Computed values

1. WPtSi (space group #62), on the lattice of TiPtSi: GGA-PBE D(E) averaged from about 0.4 eV below to about 0.4 eV above E_F 0.583 states/eV per atom
2. Pb2InNbO6 (space group Amm2), +2% biaxial strain in the (100) plane, other dimensions held: HSE06 calculated E_gap 3.73 eV
3. ordered Ba0.5Sr0.5TiO3 (space group #25), +2.4% uniaxial strain along [001], other dimensions held: SCAN (remark: doubtful) directionally averaged hole effective mass (harmonic mean) 1.249 m0
4. Ni3GeSi2 (space group #6): GGA-PBEsol calculated E_gap 0.00 eV
5. GaAlNP (space group #156): GGA-PBEsol a 3.500 Å, cell length c 5.818 Å, mass density 3.811 g/cm^3, mean nearest-neighbor separation 2.035 Å
6. AlI3, 2D form: PET-OMAD-S (machine-learned potential) (remark: without LO-TO splitting) maximum zone-center phonon frequency (no LO-TO splitting) 330 cm⁻¹
7. HfWTi2O8 (space group Pm): GGA-PBEsol a 4.721 Å, unit cell dimension b 2.993 Å, cell length c 9.433 Å, mass density 7.303 g/cm^3, mean nearest-neighbor separation 1.965 Å, β (conventional cell) 90.74 °
8. In2PAs (space group P-4m2), +2.25% biaxial strain in the (001) plane, other dimensions held: PET-OMat-S (machine-learned potential) ΔE vs. the undeformed cell 9.819 meV atom⁻¹, half-trace of the in-plane stress tensor (compression negative) 2.362 GPa